1. La3Cu2Si4 (space group C2/m, No. 12): r²SCAN La 5d PDOS at E_F (states/eV/La atom) 0.94, La 4f PDOS at E_F (states/eV/La atom) 0.057, Cu 3d PDOS at E_F (states/eV/Cu atom) 0.098, Si 3p PDOS at E_F (states/eV/Si atom) 0.17
2. Zr3Pd4P4 (space group Immm, No. 71): r²SCAN reflectance at a wavelength of 450 nm 50 %, reflectance at a wavelength of 550 nm 47 %, reflectance at a wavelength of 633 nm 50 %, reflectance at a wavelength of 650 nm 50 %
3. Mg15In4Al (space group P4/mmm, No. 123): r²SCAN In 5s PDOS at E_F (states/eV/In atom) 0.057, In 5p PDOS at E_F (states/eV/In atom) 0.67, Al 3p PDOS at E_F (states/eV/Al atom) 0.68
4. Ba3Mn2MoO9 (space group P-3m1, No. 164): r2SCAN+U V/N 13.1 Å³/atom
5. Cs4Mo5O15(P2O7) (space group C222_1, No. 20): r²SCAN electron effective mass m_e* along the c direction 8.6 m_0, electron m* (∥ a) 15 m_0, electron effective mass along [010] 24 m_0
6. NbW4Mo (space group C2/m, No. 12): r²SCAN formation enthalpy -0.05 eV/atom
7. CePdSbH (space group P3m1, No. 156): r²SCAN magnetic moment per atom 0.00 μB per atom
8. Zr3Rh2Ir (space group Cmmm): r²SCAN V/N 17.7 Å³/atom
9. Ca2Ni2Si (space group Fdd2, No. 43): r²SCAN stiffness matrix element C44 25.4 GPa, stiffness matrix element C55 36.1 GPa, stiffness matrix element C66 43.8 GPa
10. AgMn4O8 (space group C2/m, No. 12): r2SCAN+U Bader volume averaged over Ag sites 21.2 Å3, Bader volume averaged over Mn sites 7.2 Å3, Bader volume averaged over O sites 13.6 Å3
11. MnAl10 (space group Fd-3m, No. 227): r²SCAN N(E_F) 0.32 per eV per atom
12. Fe2Rh5Ge (space group Pbam, No. 55): r²SCAN formation enthalpy -0.30 eV/atom
13. SrAg2GeSe2S2 (space group C2, No. 5): r²SCAN stiffness matrix element C44 16.3 GPa, stiffness matrix element C55 19.7 GPa, stiffness matrix element C66 18.5 GPa, stiffness matrix element C15 -12.6 GPa, stiffness matrix element C25 -5.0 GPa, stiffness matrix element C35 -11.9 GPa
14. Ca2LaIrO6 (space group P2_1/c, No. 14): r²SCAN Bader volume averaged over Ca sites 12.1 Å3, Bader volume averaged over La sites 18.3 Å3, Bader volume averaged over Ir sites 11.4 Å3, Bader volume averaged over O sites 13.9 Å3
15. Gd(OH)2Cl (space group P2_1/m, No. 11): HSE computed VBM–CBM gap 6.37 eV
16. Y3Pd2AuIn3 (space group P-62m, No. 189): r²SCAN V/N 22.1 Å³/atom